A defect pair of nitrogen at the oxygen position and fluorine at an interstitial site in monoclinic zirconium(IV) oxide (charge -1, spin 1/2, on the O site with 3 Zr at a mean 2.09 Å, about C1 symmetry, nucleus: Zr with 6 O at 2.05 to 2.32 Å and 1 N at 2.18 Å, 2.18 Å from the atom with the most spin) was studied in DD-PBE0 on HSE06 geometries (remark: this charge is never the stable one; the isotropic part lacks core polarization), where its ⁹¹Zr dipolar hyperfine term T (A∥ = a_iso + 2T) equals 0.44 MHz.

Ti on Hf's site next to interstitial H in HfZrO4 (Pc) (polar orthorhombic phase, Hf and Zr in alternate (001) planes, charge -2, spin 1/2, about C1 symmetry, nucleus: Zr with 7 O at 2.05 to 2.25 Å, 3.42 Å from the atom with the most spin) was studied in DD-PBE0 on HSE06 geometries (remark: hardly checked against measurements for such a metal; the isotropic part lacks core polarization), where its ⁹¹Zr dipolar hyperfine term T (A∥ = a_iso + 2T) equals 0.19 MHz.